Simulation summary

PET-OMat-S (machine-learned potential) predicts that K2ScCl5 (P4/mmm, no. 123) (remark: without LO-TO splitting) has a maximum zone-center phonon frequency (no LO-TO splitting) of 314 cm⁻¹. HSE06 predicts that TiAl (Fd-3m) (remark: doubtful; without LO-TO splitting) has a maximum zone-center phonon frequency (no LO-TO splitting) of 297 cm⁻¹. LDA gives SnGeSeTe (P21/m, no. 11) (ε_[010] = +2%, uniaxial) (remark: without LO-TO splitting) a maximum zone-center phonon frequency (no LO-TO splitting) of 198 cm⁻¹. PBEsol predicts that NaAg3HfSe4 (P-43m, no. 215) (remark: without LO-TO splitting) has a maximum zone-center phonon frequency (no LO-TO splitting) of 244 cm⁻¹. r²SCAN gives Be2Sn2P3As (C2, no. 5) (biaxial ε_∥ = +2.4%, (001) plane) (remark: without LO-TO splitting) a maximum zone-center phonon frequency (no LO-TO splitting) of 521 cm⁻¹. PET-MAD-S 1.6 (machine-learned potential) gives C54 TiGe2 (Fddd, no. 70) (biaxial ε_∥ = +1%, (001) plane) (remark: without LO-TO splitting) a maximum zone-center phonon frequency (no LO-TO splitting) of 310 cm⁻¹. r²SCAN gives SrNiRuGe2 (I-4m2, no. 119) (biaxial ε_∥ = +1.5%, (001) plane) (remark: without LO-TO splitting) a maximum zone-center phonon frequency (no LO-TO splitting) of 272 cm⁻¹. PBEsol gives Ca2AsSb2 (Immm) (remark: without LO-TO splitting) a maximum zone-center phonon frequency (no LO-TO splitting) of 220 cm⁻¹. SevenNet-0 (machine-learned potential) gives YAgAl (P-62m) (remark: without LO-TO splitting) a maximum zone-center phonon frequency (no LO-TO splitting) of 259 cm⁻¹. r²SCAN predicts that La3YBi4 (Cmmm, no. 65) (applied [100]–[001] shear of +4.5%) (remark: without LO-TO splitting) has a maximum zone-center phonon frequency (no LO-TO splitting) of 152 cm⁻¹. MACE-MPA-0+D3(BJ) (machine-learned potential) predicts that O1-NiO2 (applied [1-100]–[0001] shear of +3.6%) (remark: doubtful: it relaxed to a cell whose proportions differ from the given one's by over 8%; without LO-TO splitting) has a maximum zone-center phonon frequency (no LO-TO splitting) of 606 cm⁻¹. r²SCAN+D3(BJ) predicts that BaTiF6 (R-3m) (remark: without LO-TO splitting) has a maximum zone-center phonon frequency (no LO-TO splitting) of 622 cm⁻¹. HSE06 predicts that AuZn4 (I4/mmm) (remark: doubtful: this method may have relaxed the cell to another structure than the given one; without LO-TO splitting) has a maximum zone-center phonon frequency (no LO-TO splitting) of 186 cm⁻¹. HSE06 predicts that InAl2B2N5 (Imm2) (remark: without LO-TO splitting) has a maximum zone-center phonon frequency (no LO-TO splitting) of 969 cm⁻¹. PBEsol gives Y3CuNi2 (P4/mmm, no. 123) (remark: without LO-TO splitting) a maximum zone-center phonon frequency (no LO-TO splitting) of 178 cm⁻¹. MACE-MPA-0 (machine-learned potential) gives Ni3Si (Pm-3m, no. 221) (applied [110]–[001] shear of +2.25%) (remark: without LO-TO splitting) a maximum zone-center phonon frequency (no LO-TO splitting) of 304 cm⁻¹.